DFT results

When Pb₂SnTiO₆ (Amm2) is calculated with RPBE, the electron effective mass m* is 0.46 m0.
When Zn4SSe2Te (Pm) is calculated with PBE, the electron effective mass m* is 0.11 m0.
When LuCuF2Cl2 (P4mm) is calculated with vdW-DF-cx, the electron effective mass m* is 0.37 m0.
When NaTlO (P6₃mc) ((0001) plane strained biaxially by +1%) is calculated with LDA, the electron effective mass m* is 0.25 m0.
We ran PBEsol on YAlGa₂N₄ (R3m) and found that its electron effective mass m* is 0.33 m0.
We ran LDA on wurtzite boron phosphide ((0001) plane strained biaxially by +1%) and found that its electron effective mass m* is 0.33 m0. In the lab, unstrained BP (zincblende, F-43m) shows an electron mass of 0.67 m_e (300 K).
When GeSi₂O₆ (C2) is calculated with LDA, the electron effective mass m* is 0.55 m0.
We ran PBE+D3(BJ) on Sb₂O₂BrI (P4mm) and found that its electron effective mass m* is 0.36 m0.
We ran PBEsol on Pb₄HfZrSn₂O₁₂ (Amm2) and found that its electron effective mass m* is 0.34 m0.
We ran r2SCAN on ScInGe₂Al₂O₈ (Pm) (at 3 gigapascals) and found that its electron effective mass m* is 0.94 m0.
We ran PBE on Al₃P₂As (P3m1) and found that its electron effective mass m* is 0.33 m0.
We ran rev-vdW-DF2 on H₂SeO₃ (P1) (at 4 gigapascals) and found that its electron effective mass m* is 0.95 m0.